Simulation summary

Compound & Symmetry & Case & Theory & Substitution energy E_sub [eV] \\
\hline
trigonal ordered Hf1.5Zr0.5BiP & #156 & Ta_Zr, 1 in 4 & hybrid DFT (HSE06) & 1.74 \\
tetragonal Sr3Zr2RuO9 & #123 & Ca_Sr (site 1 of 2), 1 in 6 & r2SCAN+D3(BJ)-ATM & 0.71 \\